Simulation summary

- aqueous cleavage of the In-N bond of [In(OH)3-NH2]⁻ (a cluster model of InN in an alkali) by H2O2 (keeping its O-O bond), explicit solvation by 3 further H2O, 1 mol dm⁻³ etchant, mechanism in which the metal first coordinates the new ligand: ωB97M-V/SMD//B3LYP-D4 (remark: this method missed its lab check; the change with temperature is unreliable; the metal has fewer neighbors than in many solids, so may react far more easily than its film; the metal may hold too few waters; ωB97M-V's barriers on metals are below measured ones) largest free energy barrier at 80 °C measured from the reactants or any preceding minimum 35.0 kJ mol⁻¹, decadic logarithm of the Eyring–Polanyi rate per bond in s⁻¹ at 80 °C with etchant at 1 mol dm⁻³ 7.7
- Ge-Ge bond-breaking attack of OH⁻(aq) on the Ge(GeH₃)(OH)₂-GeH₃ cluster model of germanium, associative pathway, 3 additional explicit waters, etchant concentration 1 mol/L: ωB97M-V/SMD//B3LYP-D4 (remark: this method missed its lab check; the change with temperature is unreliable; ωB97M-V's barriers for Ge and SiGe are far above those from measured etch rates) largest free energy barrier at 80 °C measured from the reactants or any preceding minimum 86.0 kJ mol⁻¹, decadic logarithm of the Eyring–Polanyi rate per bond in s⁻¹ at 80 °C with etchant at 1 mol dm⁻³ 0.1
- aqueous-phase rupture of the Si–O linkage in Si(OSiH₃)F₂-OSiH₃, a cluster mimicking SiO₂, by OH⁻ in the presence of N(CH₃)₄⁺, explicit solvation by 3 extra waters, 1 molar etchant in preassociated form, associative channel: ωB97M-V/SMD//B3LYP-D4 (remark: this method missed its lab check; the change with temperature is unreliable) largest free energy barrier at 80 °C measured from the reactants or any preceding minimum 66.4 kJ mol⁻¹, log₁₀(k_TST/s⁻¹) per bond (80 °C, [preassociated etchant] = 1 M) 3.0
- aqueous cleavage of the Si-O bond of Si(OH)2-O in the ring Si(OH)2O(Si(OH)2O)2 (a cluster model of strained SiO2) by H3PO4, associative pathway, 3 additional explicit waters, etchant concentration 1 mol/L: ωB97M-V/SMD//B3LYP-D4 (remark: this method missed its lab check; the change with temperature is unreliable) largest free energy barrier at 80 °C measured from the reactants or any preceding minimum 89.7 kJ mol⁻¹, decadic logarithm of the Eyring–Polanyi rate per bond in s⁻¹ at 80 °C with etchant at 1 mol dm⁻³ -0.4, largest free energy barrier at 160 °C measured from the reactants or any preceding minimum 110.5 kJ mol⁻¹, decadic logarithm of the Eyring–Polanyi rate per bond in s⁻¹ at 160 °C with etchant at 1 mol dm⁻³ -0.4
- aqueous oxidation of the Si-H bond of Si(SiH3)(PH2)(OH)-H (a cluster model of silicon with phosphorus) by HO2⁻, 3 additional explicit water molecules, 1 M etchant, stepwise oxidation: ωB97M-V/SMD//B3LYP-D4 (remark: this method missed its lab check; the change with temperature is unreliable; probably too high, as this functional overestimates saddles with a long O-O bond) largest free energy barrier at 80 °C measured from the reactants or any preceding minimum 61.2 kJ mol⁻¹, decadic logarithm of the Eyring–Polanyi rate per bond in s⁻¹ at 80 °C with etchant at 1 mol dm⁻³ 3.8
- HF attack on an In(OH)F(H₂O)-OIn(OH)₂(H₂O) cluster representing In₂O₃ with In–O bond rupture in aqueous medium, explicit solvation by 3 further H2O, 1 mol dm⁻³ etchant, mechanism in which the metal first coordinates the new ligand: ωB97M-V/SMD//B3LYP-D4 (remark: this method missed its lab check; the change with temperature is unreliable; the metal has fewer neighbors than in many solids, so may react far more easily than its film; the metal may hold too few waters; ωB97M-V's barriers on metals are below measured ones; forms with a further bridge, which can be much lower, were left out) largest free energy barrier at 80 °C measured from the reactants or any preceding minimum 46.5 kJ mol⁻¹, decadic logarithm of the Eyring–Polanyi rate per bond in s⁻¹ at 80 °C with etchant at 1 mol dm⁻³ 6.0
- the aqueous oxidation of the Si-Si bond of SiH2(OH)-SiH(SiH3)2 (a cluster model of silicon) by peracetic acid, 3 further explicit waters, etchant at 1 mol/L, multistep oxidation: ωB97M-V/SMD//B3LYP-D4 (remark: this method missed its lab check; the change with temperature is unreliable) largest free energy barrier at 80 °C measured from the reactants or any preceding minimum 90.6 kJ mol⁻¹, decadic logarithm of the Eyring–Polanyi rate per bond in s⁻¹ at 80 °C with etchant at 1 mol dm⁻³ -0.5
- hydrolysis of the Si–Cl bond of SiCl₃-Cl in water, associative reaction in pure water with 3 more waters included explicitly: ωB97M-V/SMD//B3LYP-D4 (remark: this method missed its lab check; the change with temperature is unreliable) largest free energy barrier at 80 °C measured from the reactants or any preceding minimum 54.1 kJ mol⁻¹, log10 of the per-bond transition state theory rate in s⁻¹ at 80 °C in pure H2O 4.9, largest free energy barrier at 160 °C measured from the reactants or any preceding minimum 65.6 kJ mol⁻¹, log10 of the per-bond transition state theory rate in s⁻¹ at 160 °C in pure H2O 5.0
- acid hydrolysis of the Ge–O bond in Ge(OH)₂F-OSiH₃ (a cluster model of SiGe oxide) with aqueous H₃O⁺, associative pathway, 3 additional explicit waters, etchant concentration 1 mol/L: ωB97M-V/SMD//B3LYP-D4 (remark: this method missed its lab check; the change with temperature is unreliable; probably too high, as the hydronium must stay beside the bond) largest free energy barrier at 80 °C measured from the reactants or any preceding minimum 64.4 kJ mol⁻¹, decadic logarithm of the Eyring–Polanyi rate per bond in s⁻¹ at 80 °C with etchant at 1 mol dm⁻³ 3.3, largest free energy barrier at 160 °C measured from the reactants or any preceding minimum 81.6 kJ mol⁻¹, decadic logarithm of the Eyring–Polanyi rate per bond in s⁻¹ at 160 °C with etchant at 1 mol dm⁻³ 3.1
- the aqueous cleavage of the Si-H bond of Si-H at a corner of a ten-atom cage cut from silicon and capped with H, as on a (111) face (a cluster model of silicon) by F⁻, 3 further explicit waters, etchant at 1 mol/L, associative path: ωB97M-V/SMD//B3LYP-D4 (remark: this method missed its lab check; the change with temperature is unreliable) largest free energy barrier at 80 °C measured from the reactants or any preceding minimum 148.5 kJ mol⁻¹, decadic logarithm of the Eyring–Polanyi rate per bond in s⁻¹ at 80 °C with etchant at 1 mol dm⁻³ -9.1
- the aqueous cleavage of the Si-N bond of Si(OH)3-NHSiF3 (a cluster model of silicon nitride) by HF with H3O⁺, 3 further explicit waters, etchant at 1 mol/L, its parts already together, associative path: ωB97M-V/SMD//B3LYP-D4 (remark: this method missed its lab check; the change with temperature is unreliable; ωB97M-V's Si-N barriers are far below those from measured etch rates) largest free energy barrier at 80 °C measured from the reactants or any preceding minimum 64.6 kJ mol⁻¹, log₁₀(k_TST/s⁻¹) per bond (80 °C, [preassociated etchant] = 1 M) 3.3
- oxidation of the Ge–Ge bond in the germanium cluster model GeH(GeH₃)F–GeH₃ by HO₂⁻ in aqueous solution, 3 additional explicit water molecules, 1 M etchant, stepwise oxidation: ωB97M-V/SMD//B3LYP-D4 (remark: this method missed its lab check; the change with temperature is unreliable; ωB97M-V's barriers for Ge and SiGe are far above those from measured etch rates) largest free energy barrier at 80 °C measured from the reactants or any preceding minimum 89.7 kJ mol⁻¹, decadic logarithm of the Eyring–Polanyi rate per bond in s⁻¹ at 80 °C with etchant at 1 mol dm⁻³ -0.4
- HCl attack on a Si(OSiH₃)(OH)₂-OSiH₃ cluster representing SiO₂ with Si–O bond rupture in aqueous medium, explicit solvation by 3 extra waters, 1 molar etchant in preassociated form, associative channel: ωB97M-V/SMD//B3LYP-D4 (remark: this method missed its lab check; the change with temperature is unreliable) largest free energy barrier at 80 °C measured from the reactants or any preceding minimum 95.2 kJ mol⁻¹, log₁₀(k_TST/s⁻¹) per bond (80 °C, [preassociated etchant] = 1 M) -1.2
- Nb–N bond cleavage in NbO(OH)₂-NHNbO(OH)₂ (a cluster model of an oxidized niobium nitride surface) by HCl in aqueous solution, pathway with the new ligand coordinating to the metal first, 3 additional explicit waters, preformed etchant complex at 1 mol/L: ωB97M-V/SMD//B3LYP-D4 (remark: this method missed its lab check; the change with temperature is unreliable; rough, as its top isn't a saddle; the metal has fewer neighbors than in many solids, so may react far more easily than its film; the metal may hold too few waters; ωB97M-V's barriers on metals are below measured ones; forms with a further bridge, which can be much lower, were left out) largest free energy barrier at 80 °C measured from the reactants or any preceding minimum 31.5 kJ mol⁻¹, log₁₀(k_TST/s⁻¹) per bond (80 °C, [preassociated etchant] = 1 M) 8.2
- aqueous-phase Si–H bond scission by HF in the native silicon oxide model cluster Si(OSiH₃)₂(SiH₃)-H, associative pathway, 3 additional explicit waters, etchant concentration 1 mol/L: ωB97M-V/SMD//B3LYP-D4 (remark: this method missed its lab check; the change with temperature is unreliable) largest free energy barrier at 80 °C measured from the reactants or any preceding minimum 87.8 kJ mol⁻¹, decadic logarithm of the Eyring–Polanyi rate per bond in s⁻¹ at 80 °C with etchant at 1 mol dm⁻³ -0.1
- H₂SO₄ attack on a SiF₃-OSi(OH)₃ cluster representing SiO₂ with Si–O bond rupture in aqueous medium, explicit solvation by 3 extra waters, 1 molar etchant in preassociated form, associative channel: ωB97M-V/SMD//B3LYP-D4 (remark: this method missed its lab check; the change with temperature is unreliable) largest free energy barrier at 80 °C measured from the reactants or any preceding minimum 70.8 kJ mol⁻¹, log₁₀(k_TST/s⁻¹) per bond (80 °C, [preassociated etchant] = 1 M) 2.4, largest free energy barrier at 160 °C measured from the reactants or any preceding minimum 88.8 kJ mol⁻¹, log₁₀(k_TST/s⁻¹) per bond (160 °C, [preassociated etchant] = 1 M) 2.2
- the aqueous cleavage of the B-O bond of BF2-OSi(OH)3 (a cluster model of borosilicate glass) by HF, 3 further explicit waters, etchant at 1 mol/L, associative path: ωB97M-V/SMD//B3LYP-D4 (remark: this method missed its lab check; the change with temperature is unreliable; rough, as its top isn't a saddle) largest free energy barrier at 80 °C measured from the reactants or any preceding minimum 82.0 kJ mol⁻¹, decadic logarithm of the Eyring–Polanyi rate per bond in s⁻¹ at 80 °C with etchant at 1 mol dm⁻³ 0.7
- Si–N bond-breaking step in wet etching of silicon nitride by aqueous H₃PO₄ (Si(OH)-NH at one corner of a Si₄(NH)₆ cage cluster, H at the others), associative pathway, 3 additional explicit waters, etchant concentration 1 mol/L: ωB97M-V/SMD//B3LYP-D4 (remark: this method missed its lab check; the change with temperature is unreliable; ωB97M-V's Si-N barriers are far below those from measured etch rates) largest free energy barrier at 80 °C measured from the reactants or any preceding minimum 11.4 kJ mol⁻¹, decadic logarithm of the Eyring–Polanyi rate per bond in s⁻¹ at 80 °C with etchant at 1 mol dm⁻³ 11.2, largest free energy barrier at 160 °C measured from the reactants or any preceding minimum 27.7 kJ mol⁻¹, decadic logarithm of the Eyring–Polanyi rate per bond in s⁻¹ at 160 °C with etchant at 1 mol dm⁻³ 9.6
- Si–H bond cleavage by water, assisted by aqueous NH₃, in Si(SiH₃)₃-H (a cluster model of Si), associative pathway, 3 additional explicit waters, etchant concentration 1 mol/L: ωB97M-V/SMD//B3LYP-D4 (remark: this method missed its lab check; the change with temperature is unreliable) largest free energy barrier at 80 °C measured from the reactants or any preceding minimum 119.6 kJ mol⁻¹, decadic logarithm of the Eyring–Polanyi rate per bond in s⁻¹ at 80 °C with etchant at 1 mol dm⁻³ -4.8
- aqueous cleavage of the Si-N bond of Si(OSi(OH)3)(OH)2-NHSiH3 (a cluster model of nitride with silica on it) by H3PO4, associative pathway, 3 additional explicit waters, etchant concentration 1 mol/L: ωB97M-V/SMD//B3LYP-D4 (remark: this method missed its lab check; the change with temperature is unreliable; ωB97M-V's Si-N barriers are far below those from measured etch rates) largest free energy barrier at 80 °C measured from the reactants or any preceding minimum 43.6 kJ mol⁻¹, decadic logarithm of the Eyring–Polanyi rate per bond in s⁻¹ at 80 °C with etchant at 1 mol dm⁻³ 6.4, largest free energy barrier at 160 °C measured from the reactants or any preceding minimum 62.9 kJ mol⁻¹, decadic logarithm of the Eyring–Polanyi rate per bond in s⁻¹ at 160 °C with etchant at 1 mol dm⁻³ 5.4
- the aqueous cleavage of the Si-Si bond of Si(SiH3)(CH3)(OH)-SiH3 (a cluster model of silicon with carbon) by water, 3 further explicit waters, in pure water, direct path with no adduct: ωB97M-V/SMD//B3LYP-D4 (remark: this method missed its lab check; the change with temperature is unreliable) largest free energy barrier at 80 °C measured from the reactants or any preceding minimum 115.4 kJ mol⁻¹, log10 of the per-bond transition state theory rate in s⁻¹ at 80 °C in pure H2O -4.2, largest free energy barrier at 160 °C measured from the reactants or any preceding minimum 129.3 kJ mol⁻¹, log10 of the per-bond transition state theory rate in s⁻¹ at 160 °C in pure H2O -2.6
- the aqueous cleavage of the Ti-N bond of Ti(OH)3-NHTi(OH)3 (a cluster model of the oxidised surface of a nitride of Ti) by H2SO4, 3 further explicit waters, etchant at 1 mol/L, its parts already together, a path on which the metal first binds the new group: ωB97M-V/SMD//B3LYP-D4 (remark: this method missed its lab check; the change with temperature is unreliable; rough, as its top isn't a saddle; the metal has fewer neighbors than in many solids, so may react far more easily than its film; the metal may hold too few waters; ωB97M-V's barriers on metals are below measured ones; forms with a further bridge, which can be much lower, were left out) largest free energy barrier at 80 °C measured from the reactants or any preceding minimum 39.7 kJ mol⁻¹, log₁₀(k_TST/s⁻¹) per bond (80 °C, [preassociated etchant] = 1 M) 7.0, largest free energy barrier at 160 °C measured from the reactants or any preceding minimum 38.4 kJ mol⁻¹, log₁₀(k_TST/s⁻¹) per bond (160 °C, [preassociated etchant] = 1 M) 8.3
- Ti(OH)₃–OTi(OH)₃ + H₃O⁺(aq) (Ti–O acid hydrolysis, TiO₂ cluster model), with 3 extra water molecules treated explicitly, 1 mol L⁻¹ etchant, via hydrolysis: ωB97M-V/SMD//B3LYP-D4 (remark: this method missed its lab check; the change with temperature is unreliable; the metal has fewer neighbors than in many solids, so may react far more easily than its film; the metal may hold too few waters; ωB97M-V's barriers on metals are below measured ones; forms with a further bridge, which can be much lower, were left out) largest free energy barrier at 80 °C measured from the reactants or any preceding minimum 53.3 kJ mol⁻¹, decadic logarithm of the Eyring–Polanyi rate per bond in s⁻¹ at 80 °C with etchant at 1 mol dm⁻³ 5.0, largest free energy barrier at 160 °C measured from the reactants or any preceding minimum 72.4 kJ mol⁻¹, decadic logarithm of the Eyring–Polanyi rate per bond in s⁻¹ at 160 °C with etchant at 1 mol dm⁻³ 4.2
- the aqueous cleavage of the Si-O bond of Si(OSiH3)(OH)F-OSiH3 (a cluster model of SiO2) by HF, 3 further explicit waters, etchant at 1 mol/L, associative path: ωB97M-V/SMD//B3LYP-D4 (remark: this method missed its lab check; the change with temperature is unreliable) largest free energy barrier at 80 °C measured from the reactants or any preceding minimum 55.7 kJ mol⁻¹, decadic logarithm of the Eyring–Polanyi rate per bond in s⁻¹ at 80 °C with etchant at 1 mol dm⁻³ 4.6
- aqueous cleavage of the Si-O bond of Si(OH)2-O in the ring Si(OH)2O(Si(OH)2O)3 (a cluster model of SiO2) by HF, associative pathway, 3 additional explicit waters, etchant concentration 1 mol/L: ωB97M-V/SMD//B3LYP-D4 (remark: this method missed its lab check; the change with temperature is unreliable) largest free energy barrier at 80 °C measured from the reactants or any preceding minimum 64.7 kJ mol⁻¹, decadic logarithm of the Eyring–Polanyi rate per bond in s⁻¹ at 80 °C with etchant at 1 mol dm⁻³ 3.3
- Ge-Ge bond cleavage by F⁻ in the germanium cluster model GeH(GeH₃)₂-GeH₃ in water, 3 extra explicit H2O, [etchant] = 1 M, direct route, no adduct: ωB97M-V/SMD//B3LYP-D4 (remark: this method missed its lab check; the change with temperature is unreliable; ωB97M-V's barriers for Ge and SiGe are far above those from measured etch rates) largest free energy barrier at 80 °C measured from the reactants or any preceding minimum 169.2 kJ mol⁻¹, decadic logarithm of the Eyring–Polanyi rate per bond in s⁻¹ at 80 °C with etchant at 1 mol dm⁻³ -12.2
- the aqueous cleavage of the Si-C bond of Si(OH)F2-CH3 (a cluster model of a low-k organosilicate) by OH⁻, 3 further explicit waters, etchant at 1 mol/L, associative path: ωB97M-V/SMD//B3LYP-D4 (remark: this method missed its lab check; the change with temperature is unreliable) largest free energy barrier at 80 °C measured from the reactants or any preceding minimum 152.3 kJ mol⁻¹, decadic logarithm of the Eyring–Polanyi rate per bond in s⁻¹ at 80 °C with etchant at 1 mol dm⁻³ -9.7
- Si–O bond-breaking step in the wet etching of SiO₂ (modeled by the Si(OH)₂F-OSi(OH)₃ cluster) by aqueous HF with acetic acid, explicit solvation by 3 extra waters, 1 molar etchant in preassociated form, associative channel: ωB97M-V/SMD//B3LYP-D4 (remark: this method missed its lab check; the change with temperature is unreliable) largest free energy barrier at 80 °C measured from the reactants or any preceding minimum 47.1 kJ mol⁻¹, log₁₀(k_TST/s⁻¹) per bond (80 °C, [preassociated etchant] = 1 M) 5.9
- aqueous-phase rupture of the Si–O linkage in Si(OH)F₂-OSiH₃, a cluster mimicking SiO₂, by HF₂⁻ in the presence of NH₄⁺, explicit solvation by 3 extra waters, 1 molar etchant in preassociated form, associative channel: ωB97M-V/SMD//B3LYP-D4 (remark: this method missed its lab check; the change with temperature is unreliable) largest free energy barrier at 80 °C measured from the reactants or any preceding minimum 43.6 kJ mol⁻¹, log₁₀(k_TST/s⁻¹) per bond (80 °C, [preassociated etchant] = 1 M) 6.4
- aqueous oxidation of the Si-Si bond of SiH2(OH)-SiH2PH2 (a cluster model of phosphorus-doped silicon) by peracetic acid, 3 additional explicit water molecules, 1 M etchant, stepwise oxidation: ωB97M-V/SMD//B3LYP-D4 (remark: this method missed its lab check; the change with temperature is unreliable) largest free energy barrier at 80 °C measured from the reactants or any preceding minimum 95.1 kJ mol⁻¹, decadic logarithm of the Eyring–Polanyi rate per bond in s⁻¹ at 80 °C with etchant at 1 mol dm⁻³ -1.2
- aqueous cleavage of the Si-F bond of Si(OSiH3)(OH)2-F (a cluster model of fluorinated SiO2) by OH⁻, associative pathway, 3 additional explicit waters, etchant concentration 1 mol/L: ωB97M-V/SMD//B3LYP-D4 (remark: this method missed its lab check; the change with temperature is unreliable) largest free energy barrier at 80 °C measured from the reactants or any preceding minimum 51.3 kJ mol⁻¹, decadic logarithm of the Eyring–Polanyi rate per bond in s⁻¹ at 80 °C with etchant at 1 mol dm⁻³ 5.3
- Si(CH₃)₃–NHSiH₃ + H₃O⁺(aq) (Si–N acid hydrolysis, SiCN cluster model), associative pathway, 3 additional explicit waters, etchant concentration 1 mol/L: ωB97M-V/SMD//B3LYP-D4 (remark: this method missed its lab check; the change with temperature is unreliable; ωB97M-V's Si-N barriers are far below those from measured etch rates) largest free energy barrier at 80 °C measured from the reactants or any preceding minimum 42.4 kJ mol⁻¹, decadic logarithm of the Eyring–Polanyi rate per bond in s⁻¹ at 80 °C with etchant at 1 mol dm⁻³ 6.6, largest free energy barrier at 160 °C measured from the reactants or any preceding minimum 56.7 kJ mol⁻¹, decadic logarithm of the Eyring–Polanyi rate per bond in s⁻¹ at 160 °C with etchant at 1 mol dm⁻³ 6.1